* orthorhombic Ba₂Sc₂O₅ in #46, temperature: 300, carriers: electrons, doping: 19: r²SCAN best-to-worst-axis S²σ ratio at 300 K from AMSET, at the electron concentration that maximizes the best-axis S²σ 1.3, zT_max (n-type, 300 K, assumed κ_lat) 0.09, deformation potential Ξ of the conduction band 1.9 eV, electronic contribution to the dielectric constant as entered in AMSET 4.0, static dielectric constant used in AMSET 18.3, effective polar optical phonon energy ħω_po 59 meV